Computed values

F8 Ga1 Sb1 (space group C2/m)
functional: r2SCAN
computed energy band gap: 4.4 eV

Si: the Si(001) surface with 1 Br, 1 P and 1 Si added, structure 67123c
functional: PBEsol
relative energy (starting structure = 0): -1.46 eV

W2N3 (ditungsten trinitride) (space group R-3m)
functional: r2SCAN
E_f: -0.1 eV/atom

rock-salt NaCl (space group Fm-3m)
functional: r2SCAN
E_f: -2.1 eV/atom
lab value: formation enthalpy -411.3 kJ/mol (cubic, 298 K)

Sm2CuAuPb2 (space group P3m1), (10-12) surface
functional: r2SCAN
r2SCAN-calculated energy of nondissociative adsorption of CH4: -0.26 eV

Ca1 Ir2 La1 P1 (space group C2)
functional: r2SCAN
magnetic moment: 0.0 μB/atom

pyrite-type tin dioxide
functional: r2SCAN
mass density: 7.54 g cm⁻³
signed distance to the hull of all other phases (positive above): 99 meV atom⁻¹
E_coh: 4.75 eV/atom
lab value: SnO2 (P42/mnm): cohesive energy 4.76 eV per atom (heats of formation); SnO2 (cassiterite, P42/mnm): density 7.02 g/cm³ (specific gravity)

K5 N16 Nb8 Rb3 (space group P-1)
functional: r2SCAN
mass density: 3.98 g cm⁻³
signed distance to the hull of all other phases (positive above): -1 meV atom⁻¹
E_coh: 5.21 eV/atom